CsRbSe2 (Imm2, #44) by DFT (r2SCAN) → calculated band gap 1.62 eV
La3Co4Ge4 (I4/mmm, #139) by DFT (r2SCAN) → E_form -0.55 eV atom⁻¹
UIr2Be2 (I4/mmm, #139) by DFT (r2SCAN) → maximum magnetic moment on an individual atom 2.06 μB, saturation magnetic polarisation Js 0.36 T, magnitude of the spin polarization at the Fermi level 72 %, energy gain of the FM state over the most stable alternative spin configuration 48.4 meV per magnetic atom
CsRb2Ag3Bi2 (R-3m, #166) by DFT-PBE → volume per atom 37.5 Å³/atom